DFT results

Ni7Li5 [Pmm2] / HSE06 hybrid DFT / mean density of states in a window of roughly ±0.4 eV centred on EF 0.269 states/eV per atom / spin polarization P close to the Fermi level -14.63 % / maximum spin magnetic moment on a single atom 0.803 μB
B2 RhAl [No. 221] / r2SCAN meta-GGA / mean density of states in a window of roughly ±0.4 eV centred on EF 0.322 states/eV per atom